Relaxed structures from a DFT study of Hf on Al's site next to Mg on Al's site in AlN (P63mc)

They can include metastable forms and reference structures, such as a clean host or a free molecule. Learned potentials proposed many of the starting structures, and made any amorphous part.

A periodic cell (Al148HfMgN150, charge +1, net moment 1 μB), relaxed in DD-r2SCAN (23.6% exact exchange):
300
Lattice="15.468 0 0 -7.734 13.3956 0 0 0 14.8518" pbc="T T T"
Al 0.007 1.791 0.002
Al 3.091 1.789 0.001
Al 6.175 1.796 0.002
Al 9.243 1.85 0.007
Al 12.41 1.854 0.009
Al -1.539 4.48 0.002
Al 1.548 4.463 0.001
Al 4.636 4.464 0
Al 7.722 4.48 0.002
Al 10.826 4.482 0
Al -3.097 7.145 -0.001
Al -0.012 7.125 0.005
Al 3.095 7.131 0.002
Al 6.193 7.128 0.002
Al 9.28 7.145 -0.001
Al 1.509 9.738 0.018
Al -4.643 9.822 -0.001
Al -1.562 9.816 0
Al 4.676 9.76 0.007
Al 7.746 9.816 0
Al -6.172 12.504 0.002
Al -3.117 12.503 0.005
Al -0.094 12.514 0.018
Al 6.263 12.501 0.009
N 0 1.787 1.892
N 3.088 1.789 1.891
N 6.171 1.81 1.891
N 9.279 1.793 1.895
N 12.386 1.81 1.894
N -1.547 4.465 1.892
N 1.545 4.461 1.891
N 4.638 4.465 1.89
N 7.731 4.47 1.894
N 10.826 4.468 1.892
N -3.098 7.143 1.892
N -0.015 7.116 1.893
N 3.106 7.12 1.891
N 6.189 7.141 1.894
N 9.279 7.144 1.891
N 1.544 9.689 1.877
N -4.645 9.822 1.892
N -1.552 9.822 1.894
N 4.644 9.821 1.895
N 7.734 9.822 1.892
N -6.189 12.504 1.892
N -3.126 12.505 1.893
N 6.212 12.503 1.894
N -0.119 12.569 1.876
N 3.194 12.562 1.941
Mg 1.504 11.586 2.418
Al 1.547 0.894 2.476
Al 4.633 0.896 2.473
Al 7.708 0.912 2.474
Al 10.842 0.944 2.507
Al 13.927 0.897 2.481
Al 0 3.573 2.476
Al 3.092 3.572 2.475
Al 6.18 3.583 2.478
Al 9.277 3.585 2.482
Al 12.377 3.59 2.484
Al -1.557 6.244 2.479
Al 1.545 6.245 2.473
Al 4.646 6.241 2.478
Al 7.736 6.253 2.479
Al 10.824 6.255 2.476
Al -3.099 8.928 2.475
Al -0.013 8.899 2.473
Al 3.096 8.9 2.474
Al 6.195 8.922 2.482
Al 9.281 8.927 2.476
Al -4.652 11.606 2.479
Al -1.581 11.616 2.473
Al 4.69 11.598 2.507
Al 7.75 11.605 2.484
N 1.545 0.893 4.367
N 4.638 0.894 4.367
N 7.73 0.906 4.373
N 10.831 0.911 4.388
N 13.918 0.892 4.374
N -0.002 3.572 4.367
N 3.093 3.573 4.366
N 6.185 3.579 4.369
N 9.279 3.574 4.372
N 12.373 3.578 4.373
N -1.554 6.248 4.37
N 4.644 6.248 4.369
N 1.546 6.251 4.367
N 7.734 6.253 4.369
N 10.824 6.252 4.367
N -3.098 8.929 4.367
N -0.009 8.92 4.372
N 3.102 8.922 4.373
N 6.187 8.93 4.372
N 9.279 8.929 4.367
N -4.648 11.606 4.37
N -1.561 11.608 4.371
N 4.657 11.605 4.388
N 7.737 11.607 4.373
N 1.546 11.61 4.6
Al 0.003 1.789 4.953
Al 3.09 1.788 4.95
Al 6.175 1.8 4.952
Al 9.275 1.797 4.967
Al 12.385 1.803 4.968
Al -1.546 4.466 4.955
Al 1.546 4.463 4.95
Al 4.638 4.465 4.953
Al 7.731 4.47 4.954
Al 10.826 4.471 4.955
Al -3.098 7.144 4.952
Al -0.008 7.129 4.952
Al 3.099 7.128 4.952
Al 6.189 7.141 4.954
Al 9.28 7.145 4.953
Al 1.545 9.735 4.977
Al -4.644 9.821 4.952
Al -1.556 9.819 4.953
Al 4.647 9.815 4.967
Al 7.737 9.82 4.955
Al -6.187 12.504 4.955
Al -3.112 12.505 4.952
Al -0.079 12.547 4.977
Al 3.167 12.546 4.985
Al 6.206 12.505 4.968
N 0 1.787 6.842
N 3.092 1.787 6.84
N 6.184 1.787 6.842
N -1.547 4.465 6.844
N 1.546 4.465 6.841
N 4.638 4.465 6.843
N 7.732 4.466 6.843
N 10.826 4.467 6.844
N -3.096 7.144 6.842
N -0.001 7.143 6.842
N 3.092 7.143 6.842
N 6.185 7.144 6.843
N 9.279 7.145 6.842
N -4.642 9.823 6.842
N -1.55 9.823 6.842
N 7.734 9.823 6.844
N -6.188 12.504 6.844
N -3.096 12.504 6.841
N 9.281 1.787 6.856
N 12.373 1.787 6.856
N 1.546 9.823 6.856
N 4.64 9.825 6.856
N -0.002 12.503 6.856
N 3.097 12.505 6.864
N 6.186 12.502 6.856
Al 1.547 0.895 7.427
Al 4.636 0.895 7.426
Al 7.728 0.906 7.435
Al 10.827 0.903 7.449
Al 13.926 0.897 7.431
Al 0.001 3.573 7.427
Al 3.091 3.572 7.426
Al 6.184 3.575 7.427
Al 9.279 3.581 7.428
Al 12.374 3.58 7.429
Al 1.545 6.248 7.426
Al 4.64 6.249 7.427
Al -1.55 6.251 7.426
Al 7.734 6.252 7.426
Al 10.826 6.254 7.427
Al -3.1 8.928 7.426
Al -0.014 8.923 7.432
Al 3.101 8.92 7.435
Al 6.193 8.926 7.428
Al 9.281 8.929 7.427
Al -4.644 11.608 7.426
Al -1.561 11.603 7.431
Al 1.547 11.611 7.446
Al 4.648 11.605 7.449
Al 7.74 11.607 7.429
N 1.546 0.894 9.317
N 4.638 0.894 9.315
N 7.728 0.894 9.319
N 10.826 0.888 9.346
N 13.924 0.896 9.318
N 0 3.573 9.317
N 3.092 3.572 9.316
N 6.185 3.573 9.316
N 9.279 3.577 9.316
N 12.373 3.577 9.317
N -1.549 6.252 9.314
N 1.545 6.25 9.315
N 4.639 6.251 9.316
N 7.733 6.252 9.315
N 10.826 6.253 9.316
N -3.096 8.93 9.315
N -0.004 8.929 9.316
N 3.091 8.926 9.319
N 6.19 8.928 9.316
N 9.28 8.93 9.316
N -4.642 11.608 9.314
N -1.551 11.608 9.316
N 1.548 11.612 9.341
N 4.635 11.612 9.346
N 7.736 11.607 9.317
Al 0.004 1.79 9.903
Al 3.092 1.788 9.901
Al 6.178 1.79 9.902
Al 9.268 1.797 9.895
Al 12.385 1.796 9.895
Al -1.545 4.468 9.898
Al 1.546 4.464 9.901
Al 4.637 4.465 9.9
Al 7.729 4.469 9.899
Al 10.826 4.47 9.9
Al -3.096 7.145 9.9
Al -0.002 7.139 9.899
Al 3.092 7.136 9.902
Al 6.187 7.14 9.899
Al 9.28 7.145 9.9
Al -4.642 9.823 9.9
Al -1.553 9.821 9.901
Al 1.542 9.811 9.9
Al 4.643 9.809 9.895
Al 7.736 9.821 9.9
Al -6.184 12.504 9.898
Al -3.1 12.505 9.899
Al -0.014 12.506 9.9
Al 3.09 12.502 9.935
Al 6.201 12.509 9.895
N 0.002 1.788 11.794
N 3.092 1.787 11.792
N 6.181 1.788 11.792
N 9.264 1.801 11.781
N 12.388 1.8 11.782
N -1.543 4.468 11.787
N 1.546 4.465 11.792
N 4.637 4.464 11.79
N 7.728 4.469 11.787
N 10.826 4.467 11.791
N -3.095 7.144 11.79
N -0.002 7.137 11.786
N 3.092 7.139 11.792
N 6.186 7.139 11.787
N 9.279 7.144 11.79
N -4.642 9.824 11.79
N -1.551 9.822 11.789
N 1.54 9.807 11.788
N 4.644 9.804 11.781
N 7.734 9.822 11.791
N -6.184 12.506 11.787
N -3.101 12.506 11.786
N -0.018 12.507 11.788
N 6.205 12.509 11.782
N 3.089 12.501 11.885
Al 10.826 0.955 12.326
Al 4.692 11.579 12.326
Al 1.549 0.894 12.375
Al 4.635 0.894 12.376
Al 7.724 0.9 12.371
Al 13.927 0.898 12.372
Al 0.001 3.575 12.375
Al 3.092 3.572 12.375
Al 6.183 3.576 12.374
Al 9.272 3.59 12.373
Al 12.379 3.589 12.371
Al 1.544 6.248 12.376
Al 4.64 6.247 12.374
Al -1.55 6.252 12.373
Al 7.733 6.252 12.374
Al 10.826 6.256 12.375
Al -3.099 8.928 12.376
Al -0.015 8.915 12.372
Al 3.094 8.92 12.371
Al 6.197 8.916 12.373
Al 9.283 8.928 12.375
Al -4.642 11.608 12.373
Al -1.569 11.606 12.372
Al 1.491 11.578 12.35
Al 7.75 11.607 12.371
N 10.828 1.052 14.221
N 4.777 11.531 14.221
N 1.546 0.893 14.268
N 4.637 0.893 14.269
N 7.735 0.9 14.263
N 13.915 0.89 14.271
N -0.002 3.573 14.268
N 3.092 3.572 14.266
N 6.185 3.577 14.265
N 9.268 3.607 14.264
N 12.384 3.607 14.262
N 1.544 6.25 14.269
N 4.642 6.249 14.265
N -1.554 6.251 14.262
N 7.735 6.253 14.264
N 10.825 6.258 14.265
N -3.102 8.927 14.266
N -0.031 8.898 14.258
N 3.1 8.93 14.263
N 6.21 8.904 14.264
N 9.284 8.927 14.265
N 1.412 11.533 14.26
N -4.645 11.606 14.262
N -1.591 11.6 14.258
N 7.768 11.602 14.262
Hf 3.106 12.511 14.782

A periodic cell (Al148HfMgN150), relaxed in DD-r2SCAN (23.6% exact exchange):
300
Lattice="15.468 0 0 -7.734 13.3956 0 0 0 14.8518" pbc="T T T"
Al -0.002 1.785 0.001
Al 3.092 1.786 -0.001
Al 6.187 1.788 0
Al 9.28 1.787 0.002
Al 12.373 1.785 -0.001
Al -1.548 4.461 0
Al 1.546 4.462 0.001
Al 4.641 4.466 0
Al 7.733 4.466 0.001
Al 10.825 4.465 0.001
Al -3.098 7.143 0.004
Al 0 7.147 0.015
Al 3.096 7.142 -0.001
Al 6.186 7.145 0.002
Al 9.278 7.144 0.001
Al -4.646 9.826 0
Al -1.545 9.824 0.015
Al 1.545 9.823 0.035
Al 7.732 9.824 -0.001
Al -6.19 12.503 0.001
Al -3.098 12.505 0.001
Al 6.186 12.503 0.001
N -0.001 1.784 1.89
N 3.091 1.785 1.888
N 6.184 1.789 1.888
N 9.279 1.788 1.891
N 12.376 1.787 1.886
N -1.549 4.457 1.886
N 1.546 4.458 1.888
N 4.641 4.462 1.888
N 7.733 4.466 1.891
N 10.825 4.465 1.89
N -3.1 7.141 1.89
N -0.003 7.141 1.909
N 3.098 7.131 1.876
N 6.187 7.144 1.891
N 9.279 7.144 1.89
N -4.649 9.827 1.886
N -1.552 9.824 1.909
N 1.541 9.821 1.94
N 4.652 9.83 1.875
N 7.735 9.826 1.886
N -6.19 12.504 1.89
N -3.102 12.507 1.888
N -0.01 12.514 1.876
N 3.104 12.511 1.875
N 6.188 12.504 1.89
Al 1.545 0.893 2.473
Al 4.638 0.897 2.472
Al 7.73 0.898 2.479
Al 10.829 0.895 2.476
Al 13.919 0.892 2.474
Al -0.001 3.568 2.473
Al 3.095 3.57 2.472
Al 6.186 3.573 2.476
Al 9.279 3.572 2.476
Al 12.371 3.568 2.473
Al -1.558 6.239 2.467
Al 1.557 6.245 2.466
Al 4.642 6.247 2.479
Al 10.821 6.249 2.477
Al 7.732 6.251 2.476
Al -3.11 8.928 2.467
Al -0.015 8.923 2.53
Al 3.122 8.916 2.482
Al 6.189 8.932 2.476
Al 9.274 8.931 2.473
Al -4.645 11.612 2.473
Al -1.548 11.624 2.466
Al 1.547 11.642 2.482
Al 4.638 11.609 2.474
Al 7.731 11.61 2.474
N 3.228 8.854 4.323
N 1.547 11.766 4.323
N 1.546 0.893 4.365
N 4.635 0.901 4.363
N 7.718 0.923 4.368
N 10.841 0.923 4.363
N 13.922 0.894 4.366
N -0.001 3.566 4.366
N 3.097 3.565 4.363
N 6.187 3.573 4.366
N 9.279 3.577 4.367
N 12.368 3.568 4.362
N -1.577 6.212 4.353
N 1.561 6.232 4.354
N 4.657 6.224 4.368
N 7.736 6.249 4.367
N 10.82 6.248 4.369
N -3.143 8.925 4.353
N -0.118 8.863 4.433
N 6.219 8.928 4.363
N 9.273 8.929 4.362
N -4.647 11.614 4.366
N -1.557 11.634 4.354
N 4.642 11.612 4.366
N 7.734 11.612 4.366
Al -0.001 1.781 4.949
Al 3.09 1.785 4.948
Al 9.281 1.789 4.945
Al 12.378 1.79 4.95
Al -1.557 4.441 4.946
Al 1.553 4.451 4.944
Al 7.732 4.465 4.948
Al 10.825 4.462 4.948
Al -3.101 7.141 4.938
Al -0.016 7.074 4.889
Al 3.117 7.137 4.938
Al 6.189 7.144 4.945
Al 9.276 7.145 4.948
Al -4.667 9.828 4.946
Al -1.617 9.846 4.889
Al 4.663 9.812 4.94
Al 7.738 9.826 4.95
Mg 1.601 9.856 4.861
Al -6.193 12.506 4.949
Al -3.104 12.517 4.944
Al 0.004 12.528 4.939
Al 3.094 12.53 4.94
Al 6.185 12.502 4.949
Al 6.18 1.795 4.951
Al 4.644 4.456 4.951
N -0.001 1.779 6.841
N 3.089 1.784 6.841
N 6.182 1.791 6.846
N 9.281 1.79 6.842
N 12.378 1.787 6.843
N -1.56 4.428 6.84
N 1.559 4.427 6.839
N 4.641 4.46 6.846
N 7.733 4.466 6.842
N 10.828 4.466 6.843
N 0.004 6.972 6.795
N -3.087 7.149 6.842
N 3.093 7.138 6.847
N 6.19 7.144 6.842
N 9.28 7.146 6.842
N -4.68 9.833 6.84
N 4.677 9.829 6.842
N 7.735 9.828 6.843
N -1.695 9.914 6.795
N -6.195 12.507 6.841
N -3.122 12.534 6.839
N -0.006 12.507 6.848
N 3.116 12.533 6.842
N 6.191 12.506 6.842
N 1.666 9.893 6.924
Hf -0.008 8.927 7.318
Al 1.544 0.892 7.426
Al 4.631 0.91 7.429
Al 7.732 0.903 7.425
Al 10.833 0.907 7.427
Al 13.92 0.891 7.425
Al 0 3.557 7.425
Al 3.103 3.557 7.429
Al 6.189 3.574 7.428
Al 9.278 3.574 7.424
Al 12.364 3.558 7.43
Al -1.578 6.187 7.427
Al 1.585 6.188 7.427
Al 4.648 6.246 7.425
Al 7.733 6.25 7.424
Al 10.822 6.249 7.424
Al -3.166 8.937 7.427
Al 3.159 8.93 7.436
Al 6.201 8.93 7.427
Al 9.262 8.93 7.43
Al -4.655 11.619 7.425
Al 4.646 11.614 7.421
Al 7.731 11.611 7.425
Al -1.584 11.676 7.427
Al 1.579 11.668 7.436
N 1.546 0.894 9.318
N 4.639 0.897 9.32
N 7.732 0.897 9.318
N 10.828 0.9 9.32
N 13.92 0.894 9.318
N -0.001 3.572 9.318
N 3.095 3.57 9.32
N 6.188 3.574 9.319
N 9.28 3.575 9.316
N 12.372 3.573 9.321
N -1.548 6.247 9.316
N 1.547 6.247 9.318
N 4.642 6.249 9.318
N 7.735 6.251 9.316
N 10.829 6.253 9.316
N -3.099 8.933 9.316
N 3.11 8.924 9.332
N 6.193 8.929 9.32
N 9.279 8.929 9.321
N -4.642 11.611 9.318
N -1.551 11.613 9.318
N 1.548 11.628 9.332
N 4.64 11.61 9.319
N 7.734 11.61 9.318
N -0.01 8.926 9.376
Al -0.001 1.784 9.902
Al 3.091 1.786 9.906
Al 6.186 1.79 9.903
Al 9.28 1.79 9.902
Al 12.375 1.787 9.905
Al -1.549 4.457 9.908
Al 1.548 4.457 9.907
Al 4.642 4.464 9.903
Al 7.734 4.466 9.902
Al 10.825 4.466 9.903
Al -3.097 7.143 9.906
Al -0.001 7.113 9.934
Al 3.1 7.141 9.91
Al 6.189 7.144 9.902
Al 9.279 7.144 9.903
Al -4.65 9.827 9.908
Al -1.575 9.84 9.934
Al 1.575 9.841 9.91
Al 4.651 9.825 9.91
Al 7.734 9.825 9.905
Al -6.191 12.504 9.902
Al -3.101 12.51 9.907
Al -0.001 12.511 9.91
Al 3.1 12.512 9.91
Al 6.187 12.503 9.9
N -0.001 1.787 11.792
N 3.092 1.786 11.794
N 6.186 1.787 11.792
N 9.28 1.788 11.791
N 12.375 1.788 11.793
N -1.547 4.467 11.796
N 1.546 4.465 11.795
N 4.64 4.465 11.792
N 7.734 4.466 11.792
N 10.827 4.467 11.792
N -3.092 7.146 11.796
N -0.001 7.14 11.809
N 3.091 7.143 11.8
N 6.188 7.144 11.791
N 9.281 7.144 11.792
N -4.64 9.824 11.796
N -1.552 9.826 11.809
N 1.549 9.826 11.796
N 4.642 9.824 11.798
N 7.735 9.825 11.793
N -6.188 12.503 11.792
N -3.095 12.503 11.795
N -0.003 12.503 11.8
N 3.094 12.505 11.798
N 6.188 12.504 11.79
Al 1.545 0.893 12.378
Al 4.64 0.896 12.378
Al 7.733 0.897 12.378
Al 10.826 0.896 12.378
Al 13.921 0.893 12.377
Al -0.001 3.57 12.379
Al 3.095 3.572 12.379
Al 6.187 3.573 12.377
Al 9.279 3.573 12.378
Al 12.372 3.572 12.378
Al -1.55 6.249 12.391
Al 1.549 6.248 12.39
Al 4.643 6.25 12.378
Al 7.733 6.251 12.378
Al 10.825 6.251 12.379
Al -3.098 8.93 12.391
Al 0.004 8.934 12.388
Al 3.094 8.932 12.386
Al 6.189 8.929 12.378
Al 9.278 8.93 12.378
Al -4.643 11.611 12.379
Al -1.55 11.615 12.39
Al 1.548 11.611 12.386
Al 4.642 11.612 12.378
Al 7.733 11.611 12.377
N 1.545 0.893 14.267
N 4.639 0.894 14.266
N 7.733 0.897 14.264
N 10.826 0.897 14.264
N 13.921 0.893 14.266
N -0.001 3.571 14.267
N 3.093 3.572 14.266
N 6.187 3.573 14.266
N 9.28 3.573 14.267
N 12.372 3.573 14.266
N 1.543 6.25 14.275
N -1.548 6.252 14.277
N 4.642 6.25 14.264
N 7.733 6.251 14.267
N 10.826 6.251 14.267
N -3.095 8.931 14.277
N 0.001 8.932 14.279
N 3.089 8.933 14.276
N 6.188 8.928 14.264
N 9.279 8.93 14.266
N -4.643 11.611 14.267
N -1.551 11.609 14.275
N 1.546 11.606 14.276
N 4.643 11.612 14.262
N 7.733 11.61 14.266
Al 4.643 9.827 14.849
Al 3.097 12.505 14.849
Al -0.001 12.507 14.85

A periodic cell (Al148HfMgN150, charge -1, net moment 1 μB), relaxed in DD-r2SCAN (23.6% exact exchange):
300
Lattice="15.468 0 0 -7.734 13.3956 0 0 0 14.8518" pbc="T T T"
Al 0 1.787 0.001
Al 3.091 1.786 0.001
Al 6.185 1.783 0.002
Al 9.28 1.784 -0.001
Al 12.373 1.785 -0.001
Al -1.545 4.462 0.001
Al 1.545 4.464 0.001
Al 4.635 4.463 0.002
Al 7.728 4.464 0.004
Al 10.828 4.462 0.009
Al -3.089 7.143 0.005
Al 0.003 7.145 0.002
Al 3.09 7.145 0.002
Al 6.183 7.141 0.004
Al -4.64 9.829 0.005
Al -1.544 9.825 0.002
Al 1.547 9.824 0
Al 4.637 9.824 -0.001
Al 7.731 9.827 0.009
Al -6.19 12.507 0.001
Al -3.092 12.506 0.002
Al 0 12.503 0
Al 3.092 12.502 0
Al 6.185 12.503 -0.001
N 0 1.786 1.891
N 3.092 1.786 1.891
N 6.186 1.782 1.889
N 9.279 1.781 1.885
N 12.374 1.784 1.887
N -1.545 4.461 1.888
N 1.545 4.464 1.891
N 4.635 4.462 1.887
N 7.731 4.466 1.896
N 10.829 4.462 1.895
N -3.092 7.143 1.895
N 0.002 7.146 1.889
N 3.089 7.146 1.889
N 6.186 7.142 1.896
N 9.276 7.142 1.892
N -4.641 9.826 1.895
N -1.542 9.827 1.89
N 1.547 9.825 1.89
N 4.635 9.826 1.885
N 7.732 9.827 1.895
N -6.19 12.507 1.888
N -3.092 12.505 1.889
N 0.001 12.503 1.89
N 3.092 12.502 1.889
N 6.184 12.504 1.887
Al 1.546 0.894 2.479
Al 4.639 0.894 2.477
Al 7.733 0.893 2.477
Al 10.826 0.892 2.474
Al 13.92 0.893 2.474
Al 0 3.572 2.479
Al 3.092 3.572 2.479
Al 6.182 3.571 2.474
Al 9.278 3.568 2.469
Al 12.377 3.569 2.473
Al -1.543 6.248 2.469
Al 4.636 6.249 2.474
Al 1.546 6.251 2.477
Al 7.733 6.251 2.499
Al 10.823 6.252 2.477
Al -3.091 8.933 2.467
Al 0.002 8.93 2.474
Al 3.093 8.93 2.477
Al 6.181 8.931 2.469
Al 9.279 8.927 2.477
Al -4.641 11.615 2.469
Al -1.546 11.612 2.474
Al 1.546 11.61 2.476
Al 4.638 11.609 2.474
Al 7.733 11.614 2.473
N 9.283 3.559 4.344
N -3.086 8.936 4.35
N 6.176 8.94 4.344
N 1.546 0.895 4.368
N 4.636 0.892 4.364
N 7.732 0.892 4.366
N 10.829 0.89 4.361
N 13.922 0.894 4.362
N 0 3.571 4.368
N 3.089 3.57 4.368
N 6.174 3.564 4.352
N 12.384 3.566 4.357
N -1.538 6.246 4.352
N 1.544 6.249 4.364
N 4.627 6.244 4.352
N 10.831 6.249 4.37
N 7.736 6.253 4.401
N 0.004 8.929 4.362
N 3.092 8.93 4.366
N 9.279 8.935 4.37
N -4.641 11.621 4.352
N -1.547 11.614 4.362
N 1.546 11.61 4.365
N 4.638 11.613 4.361
N 7.733 11.622 4.357
Al 12.374 1.783 4.947
Al 10.825 4.448 4.926
Al -3.079 7.148 4.929
Al -4.63 9.835 4.929
Al -1.54 9.828 4.942
Al 7.717 9.831 4.926
Al 6.184 12.505 4.947
Al -0.001 1.786 4.952
Al 3.093 1.786 4.954
Al 6.183 1.785 4.954
Al 9.281 1.783 4.954
Al 7.731 4.439 4.96
Al -1.546 4.467 4.952
Al 1.546 4.465 4.954
Al 4.64 4.466 4.954
Al 0 7.143 4.952
Al 3.09 7.142 4.954
Al 6.163 7.156 4.96
Al 9.292 7.151 4.995
Al 1.547 9.823 4.952
Al 4.638 9.826 4.954
Al -6.186 12.503 4.952
Al -3.095 12.504 4.952
Al -0.001 12.504 4.952
Al 3.093 12.503 4.951
N 0 1.786 6.844
N 3.09 1.784 6.845
N 6.171 1.756 6.841
N 9.293 1.756 6.841
N 12.378 1.777 6.836
N 7.731 4.318 6.8
N 10.834 4.426 6.803
N -1.546 4.467 6.845
N 1.543 4.463 6.845
N 4.635 4.463 6.844
N 0 7.146 6.841
N 3.059 7.146 6.841
N -3.046 7.154 6.803
N 6.057 7.216 6.8
N -1.53 9.834 6.824
N 1.545 9.827 6.84
N 7.703 9.85 6.803
N -4.608 9.86 6.803
N 4.62 9.85 6.841
N -6.185 12.503 6.845
N -3.093 12.502 6.841
N 0.001 12.5 6.84
N 3.092 12.502 6.84
N 6.18 12.512 6.836
N 9.399 7.213 6.886
Al 10.897 6.218 7.336
Al 9.286 9.007 7.336
Al 1.546 0.892 7.43
Al 4.634 0.884 7.431
Al 7.732 0.891 7.423
Al 10.832 0.886 7.427
Al 13.922 0.894 7.426
Al 6.188 3.548 7.422
Al -0.001 3.572 7.43
Al 3.093 3.573 7.429
Al 9.274 3.55 7.414
Al 12.378 3.56 7.42
Mg 7.69 6.227 7.388
Al -1.541 6.258 7.442
Al 1.536 6.251 7.431
Al 4.619 6.265 7.422
Al -3.08 8.939 7.398
Al 0.002 8.932 7.424
Al 3.09 8.93 7.423
Al 6.164 8.936 7.414
Al -4.632 11.612 7.442
Al -1.545 11.611 7.424
Al 1.546 11.61 7.424
Al 4.636 11.618 7.427
Al 7.725 11.62 7.42
N 10.991 6.103 9.199
N 9.233 9.147 9.199
N 1.546 0.893 9.32
N 4.632 0.884 9.322
N 7.733 0.889 9.318
N 10.83 0.887 9.321
N 13.923 0.895 9.317
N 6.165 3.54 9.32
N 12.401 3.531 9.312
N -0.001 3.573 9.32
N 3.086 3.569 9.321
N 9.28 3.558 9.32
N 1.535 6.25 9.322
N 4.601 6.249 9.32
N -1.545 6.266 9.334
N 0.011 8.934 9.317
N 3.089 8.932 9.318
N 6.174 8.937 9.32
N -3.047 8.958 9.273
N -4.627 11.605 9.334
N -1.539 11.618 9.317
N 1.548 11.611 9.318
N 4.636 11.615 9.321
N 7.711 11.654 9.312
N 7.628 6.19 9.446
Hf 9.39 7.208 9.784
Al 0 1.787 9.9
Al 3.092 1.784 9.902
Al 6.178 1.771 9.903
Al 9.278 1.778 9.901
Al 12.381 1.769 9.905
Al 7.705 4.429 9.92
Al 10.857 4.396 9.889
Al -1.549 4.475 9.899
Al 1.544 4.466 9.902
Al 4.638 4.464 9.898
Al -0.005 7.148 9.907
Al 3.076 7.145 9.903
Al 6.141 7.138 9.92
Al -3.121 7.186 9.932
Al -4.618 9.78 9.932
Al -1.532 9.832 9.892
Al 1.549 9.826 9.901
Al 4.632 9.826 9.901
Al 7.689 9.884 9.889
Al -6.18 12.496 9.899
Al -3.093 12.497 9.907
Al 0.002 12.504 9.901
Al 3.09 12.501 9.903
Al 6.176 12.518 9.905
N -0.002 1.785 11.793
N 3.092 1.785 11.795
N 6.184 1.777 11.797
N 9.282 1.782 11.795
N 12.374 1.783 11.797
N 7.725 4.435 11.819
N -1.545 4.463 11.796
N 1.545 4.465 11.795
N 4.636 4.463 11.797
N 10.83 4.468 11.787
N -3.069 7.14 11.834
N 0.005 7.147 11.8
N 3.083 7.146 11.797
N 6.156 7.153 11.819
N -4.633 9.848 11.834
N -1.546 9.824 11.791
N 1.546 9.826 11.794
N 4.637 9.828 11.795
N 7.737 9.825 11.787
N -6.189 12.506 11.796
N -3.09 12.506 11.8
N 0.001 12.502 11.794
N 3.092 12.502 11.795
N 6.184 12.505 11.797
N 9.262 7.134 11.898
Al 1.545 0.894 12.375
Al 4.639 0.892 12.379
Al 7.733 0.892 12.377
Al 10.827 0.891 12.377
Al 13.922 0.894 12.38
Al -0.001 3.57 12.375
Al 3.091 3.571 12.376
Al 6.178 3.561 12.385
Al 9.281 3.57 12.382
Al 12.376 3.573 12.377
Al -1.534 6.247 12.387
Al 7.701 6.233 12.374
Al 1.545 6.251 12.379
Al 4.625 6.25 12.385
Al 10.842 6.256 12.403
Al -3.093 8.931 12.389
Al -0.001 8.932 12.376
Al 3.091 8.931 12.377
Al 6.185 8.932 12.382
Al 9.292 8.942 12.403
Al -4.638 11.624 12.387
Al -1.547 11.609 12.376
Al 1.546 11.609 12.377
Al 4.638 11.61 12.377
Al 7.735 11.612 12.377
N 1.544 0.895 14.267
N 4.638 0.894 14.27
N 7.733 0.892 14.267
N 10.827 0.891 14.267
N 13.921 0.894 14.269
N 0 3.57 14.267
N 3.089 3.57 14.267
N 6.18 3.566 14.276
N 9.283 3.571 14.275
N 12.375 3.571 14.268
N -1.539 6.246 14.28
N 1.546 6.249 14.27
N 4.631 6.249 14.276
N 7.718 6.242 14.277
N 10.832 6.245 14.289
N -3.091 8.932 14.282
N 0.001 8.931 14.268
N 3.091 8.931 14.267
N 6.186 8.934 14.275
N 9.278 8.938 14.289
N -4.641 11.619 14.28
N -1.546 11.61 14.268
N 1.546 11.61 14.268
N 4.638 11.611 14.267
N 7.732 11.611 14.268
Al 9.27 7.139 14.845
